Calculated properties

| formula | space group | case | functional | result | experiment |
|---|---|---|---|---|---|
| Sc2GeSiO7 | Cm, No. 8 | - | DFT-PBEsol | ρ_calc 3.839 g cm⁻³; nearest-neighbor distance averaged over all atoms 1.752 Å; a-axis lattice constant 6.465 Å; lattice constant b 8.599 Å; unit-cell edge length c 4.820 Å; conventional-cell β 102.4 degrees | - |
| CoNiO4 | Amm2, No. 38 | - | rev-vdW-DF2 | ρ_calc 5.585 g cm⁻³; nearest-neighbor distance averaged over all atoms 1.852 Å; a-axis lattice constant 3.849 Å; lattice constant b 2.779 Å; unit-cell edge length c 10.10 Å; Ni-site bond length averaged over the 6 nearest neighbours 1.905 Å | - |
| AlP2N3 | Fmm2, No. 42 | - | r²SCAN+rVV10 | ρ_calc 3.330 g cm⁻³; nearest-neighbor distance averaged over all atoms 1.717 Å; a-axis lattice constant 5.105 Å; lattice constant b 7.997 Å; unit-cell edge length c 6.399 Å; P-site bond length averaged over the 3 nearest neighbours 1.709 Å | - |
| Pb2TiSnO6 | Fm-3m, No. 225 | - | DFT-PBEsol | ρ_calc 8.799 g cm⁻³; nearest-neighbor distance averaged over all atoms 2.133 Å; a-axis lattice constant 7.995 Å; Pb-site bond length averaged over the 12 nearest neighbours 2.827 Å | - |
| KF | Fm-3m, No. 225 | - | DFT-PBE | ρ_calc 2.434 g cm⁻³; nearest-neighbor distance averaged over all atoms 2.706 Å; a-axis lattice constant 5.412 Å; K-site bond length averaged over the 6 nearest neighbours 2.706 Å | density 2.48 g/cm³ (carobbiite), a = 5.35 Å (single crystal) |
| SiGe7 | P-43m | -1% biaxial strain in the (001) plane | DFT-PBE | ρ_calc 4.838 g cm⁻³; nearest-neighbor distance averaged over all atoms 2.448 Å; minimum first-shell distance around Ge 2.431 Å; d_max from Ge to its first coordination shell 2.475 Å | - |
| GeSc3SbSe7 | P3m1 | - | rev-vdW-DF2 | ρ_calc 4.991 g cm⁻³; nearest-neighbor distance averaged over all atoms 2.706 Å; a-axis lattice constant 3.910 Å; unit-cell edge length c 22.16 Å; Sc-site bond length averaged over the 6 nearest neighbours 2.739 Å | - |
| Cd4S3Te | P3m1 | - | DFT-PBEsol | ρ_calc 5.184 g cm⁻³; nearest-neighbor distance averaged over all atoms 2.556 Å; a-axis lattice constant 4.234 Å; unit-cell edge length c 13.89 Å; Cd-site bond length averaged over the 4 nearest neighbours 2.602 Å | - |